We ran HSE06 on Be on C's site next to O on C's site in C in Fd-3m (charge +1, spin 1/2, about Cs symmetry) and found that its net unpaired spin on all beryllium atoms combined is 0.11 electrons, its net unpaired spin on all carbon atoms combined is 0.88 electrons and its net unpaired spin on all oxygen atoms combined is 0.01 electrons.
We ran r2SCAN on HSE06 geometries on Be on Si's site next to Mg on Si's site in 4H-SiC in P63mc (4H polytype, charge 0, spin 1, on the hexagonal site of Si and the hexagonal site of Si, about C1 symmetry) (remark: may be spin-contaminated) and found that its net unpaired spin on all beryllium atoms combined is -0.02 electrons, its net unpaired spin on all carbon atoms combined is 1.86 electrons, its net unpaired spin on all magnesium atoms combined is 0.12 electrons and its net unpaired spin on all silicon atoms combined is 0.03 electrons.
When Be substituting for Ga adjacent to Ca substituting for Ga in gallium nitride (GaN) (charge state -1, total spin 1/2, approximate point group C1) is calculated with r2SCAN on HSE06 geometries, the net unpaired spin on all beryllium atoms combined is -0.01 electrons, the net unpaired spin on all calcium atoms combined is 0.04 electrons, the net unpaired spin on all gallium atoms combined is -0.01 electrons and the net unpaired spin on all nitrogen atoms combined is 0.97 electrons.